{"formula": "ScCoGeH", "sg": "No. 129", "xc": "DFT (r2SCAN)", "ΔHf [eV per atom]": -0.6}
{"formula": "BaP2O6", "sg": "P1", "xc": "DFT (r2SCAN)", "ΔHf [eV per atom]": -2.7}